Calculated properties

O47W17 [P2/m]
functional: optB88-vdW//rev-vdW-DF2
remark: not checked against measurements; open d shells are described poorly without a U
formation energy: -2.37 eV per atom

hydroxylated ZrO2 (monoclinic) (-111), 4.5 bridging OH/nm^2, reaction O-H* + Hf(NEtMe)4 → O-Hf(NEtMe)3* + HNEtMe (first ligand exchange), 1.33 nm² slab cell
functional: r²SCAN+rVV10
remark: crowded by its periodic images
Bader charge of the reacting H atom at the transition state: 0.57 e
Bader charge of the reacting Hf atom at the transition state: 2.51 e
Bader charge of the reacting N atom at the transition state: -1.23 e

Ga-O bond cleavage by H3PO4 in aqueous solution in Ga(OH)2(H2O)-OSn(OH)3 (a cluster model for In, Ga, Zn or Sn oxides such as IGZO or ITO), pathway with the entering group first bound to the metal, at 1 M etchant with 3 more explicit waters
functional: B3LYP-D4/C-PCM
remark: this method missed its lab check; rough, as its top isn't a saddle; the metal has fewer neighbors than in many solids, so may react far more easily than its film; the metal may hold too few waters; ωB97M-V's barriers on metals are below measured ones; forms with a further bridge, which can be much lower, were left out
Gibbs energy rise at 25 °C (between the two points that set ωB97M-V's barrier): 33.6 kJ/mol

clean Si(111)-2×2 with adatoms, band of the Si-Si stretch of SiH3 bonded to Si (mixed with the motion of the slab's own bonds; 2 modes per cell) at the reacting site after the step Si2H6(g) → SiH3* + SiH3* (at an adatom and the nearest rest atom (bare Si and bare Si)), 1.5 nm² cell
functional: r²SCAN+rVV10
remark: the product may have lower forms
mean length of the stretching bonds: 2.346 Å
Cartesian force constant between the bond's two atoms (along the bond): 8.8 eV/Å²

Si27C18O45H54 supercell representing low-k OSG (SiCOH) with 2 terminal methyls per 3 Si, reaction Si-O + H2S → Si-SH + H-O of one molecule with one Si-O bond, a single 1.63 Å bond, picked for its low TS energy, between the attacked Si (bound to 3 O, 1 C) and the leaving O (bound to 2 Si, bond angle 140°)
functional: transition-state theory on r²SCAN+rVV10
remark: not checked against measurements; the glass is a bond-switching model; may be several orders of magnitude too high; rough, as the saddle's unstable mode wasn't resolved; no tunnelling or back reaction
log10 of the rate constant in s⁻¹ (once the molecule is beside the bond, 25 °C): -20.0
log10 of the rate per bond in s⁻¹ (in equilibrium with the gas at 1 bar, 25 °C): -20.7

bare W(110), reaction [C2H5S]* + HfCl4 → Cl* + [C2H5S]HfCl3 at a full inhibitor layer of diethyl disulfide (bound by Et2S2 → 2 C2H5S*; 2.7 per nm²), 1.48 nm² cell, gas at 10 Pa
functional: transition-state theory on rev-vdW-DF2//r²SCAN+rVV10
remark: not checked against measurements; from a constrained structure, not a true saddle; with estimated vibrations
Arrhenius activation energy of the reaction from the adsorbed state (250 °C): 0.68 eV
log10 of the rate constant of the reaction from the adsorbed state in s⁻¹ (250 °C): 5.3
log10 of the reverse rate constant in s⁻¹ (250 °C): 8.0
log10 of the reaction probability per collision (250 °C): -8.2

amorphous Al2O3 surface bearing 7.2 OH groups per nm², bis(cyclopentadienyl)dihydridomolybdenum adsorbed, supercell area 1.11 nm², p_gas = 10 Pa
functional: transition-state theory on r²SCAN+rVV10
remark: not checked against measurements; one patch of a glass that a learned potential made; the slab has a lower form
log10 of the equilibrium fractional coverage by the intact molecule, ignoring reactions (250 °C): -3.5

initially bare wurtzite ZnO(10-10) after substitution of 0.7 O/nm² by S, reaction O(surface) + H2S(g) → S(surface) + H2O(g), lateral cell area of 1.34 nm²
functional: r²SCAN+rVV10
remark: not checked against measurements
mean reaction energy (from zero up to this coverage): -1.22 eV